At the HISS level, C_i-Al_Si in diamond cubic silicon (space group Fd-3m, #227) (net magnetization 0 μB (q = +1), 1 μB (q = 0), metastable geometry for q = 0) (remark: it has rearranged away from the named sites; the same atoms are lower as another defect) shows a ΔQ in the one-dimensional configuration coordinate diagram (+1/0) of 0.85 amu^½ Å and a largest atomic displacement between the +1 and 0 charge states of 0.08 angstrom.

According to DFT-HSE06, Cl at an interstitial site in amorphous In-Ga oxide (In:Ga = 1:5 at. ratio) (where the charge -1 state is a chloride ion with Cl bound to one In at 2.58 Å and one Ga at 2.65 Å, Fermi energy at the conduction band edge, relative to half a Cl2 molecule) (remark: a learned potential made the glass; not checked against measurements; one site in one model) has a formation energy in charge state -1 of -0.54 eV.

According to HSE06 on r2SCAN geometries, an O atom (bonded to 4 In; to 3 In without the defect; 2.73 Å from the defect) at an O vacancy holding two H (charge +2; as one H on metal and a hydroxyl; the missing O was bonded to 3 In; nearest metals In at 2.0 Å, In at 2.1 Å, In at 2.3 Å, Zn at 3.4 Å and In at 3.6 Å) in amorphous In-Zn oxide (In:Zn = 5:1) (remark: such values missed their lab check; a learned potential made the glass; the sign means little, as η is near 1) has a ¹⁷O quadrupole coupling C_Q (eQV_zz/h) of -2.47 MHz.

According to r2SCAN on HSE06 geometries, a F interstitial paired with vanadium incorporated on the Si sublattice in 4H-silicon carbide (space group P6_3mc, #186) (4H polytype, charge +1, spin 1/2, on the quasi-cubic site of Si, about C1 symmetry, nucleus: C with 3 Si at 1.87 to 1.88 Å and 1 V at 1.91 Å, 1.91 Å from the atom with the most spin) has a Voronoi spin population of the atom of -0.039 electrons.